DFT results

| formula | symmetry | system | method | remark | result |
|---|---|---|---|---|---|
| intermetallic LaCoIn$_{4}$ | Cmcm, No. 63 | - | PBEsol+DMFT | - | maximum dynamically screened moment of a d shell in the paramagnetic state 0.220 μ_B; max. instantaneous d moment 1.406 μ_B; quasiparticle mass enhancement 1/Z 1.260 |
| manganese nickel sulfide Mn$_{3}$NiS$_{6}$ | R$\bar{3}$, No. 148 | - | PBEsol+DMFT | - | maximum dynamically screened moment of a d shell in the paramagnetic state 3.636 μ_B; max. instantaneous d moment 3.810 μ_B |
| manganese iridium germanide Mn$_{2}$Ir$_{3}$Ge | P$\bar{3}$m1, No. 164 | at p = 6 GPa | PBEsol+DMFT | - | maximum dynamically screened moment of a d shell in the paramagnetic state 3.682 μ_B; max. instantaneous d moment 3.821 μ_B |
| lutetium copper oxide LuCu$_{2}$O$_{4}$ | I4$_{1}$/a, No. 88 | +1% axial strain in the [001] direction | PBEsol+DMFT | - | maximum dynamically screened moment of a d shell in the paramagnetic state 0.332 μ_B; max. instantaneous d moment 0.863 μ_B; quasiparticle mass enhancement 1/Z 2.099 |
| intermetallic CrRu$_{2}$Ir$_{6}$ | C2/m, No. 12 | +1.6% biaxial strain parallel to (001) | PBEsol+DMFT | - | maximum dynamically screened moment of a d shell in the paramagnetic state 0.450 μ_B; max. instantaneous d moment 2.114 μ_B; quasiparticle mass enhancement 1/Z 1.133 |
| intermetallic Fe$_{7}$Al | Fm$\bar{3}$m, No. 225 | - | PBEsol+DMFT | - | maximum dynamically screened moment of a d shell in the paramagnetic state 1.631 μ_B; max. instantaneous d moment 2.311 μ_B; quasiparticle mass enhancement 1/Z 4.082 |
| sodium bismuth iron oxide Na$_{2}$BiFeO$_{4}$ | P2/m, No. 10 | - | PBEsol+DMFT | - | maximum dynamically screened moment of a d shell in the paramagnetic state 4.772 μ_B; max. instantaneous d moment 4.793 μ_B |
| HfTi$_{3}$Si$_{2}$C$_{6}$ | P3m1, No. 156 | +0.8% axial strain in the [11$\bar{2}$0] direction | PBEsol+DMFT | - | maximum dynamically screened moment of a d shell in the paramagnetic state 0.028 μ_B; max. instantaneous d moment 1.468 μ_B |
| NiSeO | P2$_{1}$3, No. 198 | - | PBEsol+DMFT | - | maximum dynamically screened moment of a d shell in the paramagnetic state 0.370 μ_B; max. instantaneous d moment 1.149 μ_B; quasiparticle mass enhancement 1/Z 1.667 |
| tantalum chromium aluminum carbide Ta$_{2}$Cr$_{2}$AlC$_{3}$ | P6$_{3}$/mmc, No. 194 | +1% biaxial (0001) strain at constant perpendicular cell length | PBEsol+DMFT | - | maximum dynamically screened moment of a d shell in the paramagnetic state 0.679 μ_B; max. instantaneous d moment 2.047 μ_B; quasiparticle mass enhancement 1/Z 1.652 |
| intermetallic MnRh$_{5}$Cu$_{2}$ | I4/mmm, No. 139 | +0.8% biaxial strain parallel to (100) | PBEsol+DMFT | - | maximum dynamically screened moment of a d shell in the paramagnetic state 3.296 μ_B; max. instantaneous d moment 3.558 μ_B |
| nickel indium selenide Ni$_{3}$In$_{2}$Se$_{2}$ | R$\bar{3}$m, No. 166 | - | PBEsol+DMFT | - | maximum dynamically screened moment of a d shell in the paramagnetic state 0.074 μ_B; max. instantaneous d moment 0.981 μ_B; quasiparticle mass enhancement 1/Z 1.305 |
| platinum zirconium molybdenum selenide PtZrMoSe$_{6}$ | P3m1, No. 156 | - | PBEsol+DMFT | - | maximum dynamically screened moment of a d shell in the paramagnetic state 0.502 μ_B; max. instantaneous d moment 1.959 μ_B; quasiparticle mass enhancement 1/Z 1.364 |
| intermetallic IrNi$_{3}$Cu$_{3}$ | I4mm, No. 107 | - | PBEsol+DMFT | - | maximum dynamically screened moment of a d shell in the paramagnetic state 0.330 μ_B; max. instantaneous d moment 1.031 μ_B; quasiparticle mass enhancement 1/Z 1.924 |
| lanthanum nickel titanium oxide La$_{2}$NiTiO$_{6}$ | R$\bar{3}$, No. 148 | - | PBEsol+DMFT | not the ground state | maximum dynamically screened moment of a d shell in the paramagnetic state 1.842 μ_B; max. instantaneous d moment 1.892 μ_B |
| intermetallic Fe$_{2}$Au$_{6}$Li | C2/m, No. 12 | in the Fe$_{2}$Au$_{6}$Cu lattice | PBEsol+DMFT | - | maximum dynamically screened moment of a d shell in the paramagnetic state 2.725 μ_B; max. instantaneous d moment 2.837 μ_B |
| barium vanadium oxide BaV$_{4}$O$_{9}$ | Pmmn, No. 59 | - | PBEsol+DMFT | - | maximum dynamically screened moment of a d shell in the paramagnetic state 0.994 μ_B; max. instantaneous d moment 1.658 μ_B; quasiparticle mass enhancement 1/Z 3.653 |
| Mn2Ga5 | P4/mbm | - | PBEsol+DMFT | - | maximum dynamically screened moment of a d shell in the paramagnetic state 1.922 μ_B; max. instantaneous d moment 2.604 μ_B |
| iron copper silicide Fe$_{3}$CuSi$_{4}$ | R3, No. 146 | - | PBEsol+DMFT | - | maximum dynamically screened moment of a d shell in the paramagnetic state 0.319 μ_B; max. instantaneous d moment 1.613 μ_B; quasiparticle mass enhancement 1/Z 1.422 |
| intermetallic ZrTaNb | P3m1, No. 156 | - | PBEsol+DMFT | - | maximum dynamically screened moment of a d shell in the paramagnetic state 0.167 μ_B; max. instantaneous d moment 1.752 μ_B; quasiparticle mass enhancement 1/Z 1.056 |
| Pd5AuIn4 | P4/mmm | +3% biaxial strain in the (100) plane, other dimensions held | PBEsol+DMFT | - | maximum dynamically screened moment of a d shell in the paramagnetic state 0.014 μ_B; max. instantaneous d moment 0.631 μ_B; quasiparticle mass enhancement 1/Z 1.006 |
| SrCaCo4N4 | I422 | - | PBEsol+DMFT | - | maximum dynamically screened moment of a d shell in the paramagnetic state 0.100 μ_B; max. instantaneous d moment 1.502 μ_B; quasiparticle mass enhancement 1/Z 1.345 |
| intermetallic Mn$_{3}$Co$_{4}$Sn | P4/mmm, No. 123 | - | PBEsol+DMFT | - | maximum dynamically screened moment of a d shell in the paramagnetic state 3.473 μ_B; max. instantaneous d moment 3.642 μ_B |
| Ti3Te | Pm-3n | +1% uniaxial strain along [001] | PBEsol+DMFT | - | maximum dynamically screened moment of a d shell in the paramagnetic state 0.290 μ_B; max. instantaneous d moment 1.701 μ_B; quasiparticle mass enhancement 1/Z 1.273 |
| intermetallic Zr$_{8}$Cr | I4/mmm, No. 139 | - | PBEsol+DMFT | - | maximum dynamically screened moment of a d shell in the paramagnetic state 1.092 μ_B; max. instantaneous d moment 2.288 μ_B; quasiparticle mass enhancement 1/Z 1.178 |
| magnesium lanthanum iron antimonide MgLaFe$_{2}$Sb$_{2}$ | P$\bar{3}$m1, No. 164 | - | PBEsol+DMFT | - | maximum dynamically screened moment of a d shell in the paramagnetic state 1.296 μ_B; max. instantaneous d moment 2.057 μ_B; quasiparticle mass enhancement 1/Z 2.520 |
| titanium vanadium platinum sulfide TiVPtS$_{6}$ | Cm, No. 8 | in the TiVPtSe$_{6}$ lattice | PBEsol+DMFT | - | maximum dynamically screened moment of a d shell in the paramagnetic state 1.063 μ_B; max. instantaneous d moment 1.951 μ_B; quasiparticle mass enhancement 1/Z 1.961 |
| Mn3Sn | Fm-3m | -4.5% uniaxial strain along [001] | PBEsol+DMFT | not the ground state | maximum dynamically screened moment of a d shell in the paramagnetic state 2.832 μ_B; max. instantaneous d moment 3.151 μ_B |
| intermetallic FeCo$_{4}$Ni$_{4}$ | I4/mmm, No. 139 | - | PBEsol+DMFT | - | maximum dynamically screened moment of a d shell in the paramagnetic state 2.075 μ_B; max. instantaneous d moment 2.503 μ_B |
| iron silicide FeSi$_{5}$ | I4/mcm, No. 140 | in the FeGa$_{5}$ lattice | PBEsol+DMFT | - | maximum dynamically screened moment of a d shell in the paramagnetic state 0.483 μ_B; max. instantaneous d moment 1.768 μ_B; quasiparticle mass enhancement 1/Z 1.318 |
| Tl$_{2}$CuCl$_{2}$Br$_{2}$ | I4/mmm, No. 139 | -1% biaxial strain parallel to (110) | PBEsol+DMFT | - | maximum dynamically screened moment of a d shell in the paramagnetic state 0.015 μ_B; max. instantaneous d moment 0.206 μ_B; quasiparticle mass enhancement 1/Z 1.000 |
| Nb$_{4}$SiC$_{2}$P | P$\bar{6}$m2, No. 187 | - | PBEsol+DMFT | - | maximum dynamically screened moment of a d shell in the paramagnetic state 0.084 μ_B; max. instantaneous d moment 1.688 μ_B; quasiparticle mass enhancement 1/Z 1.060 |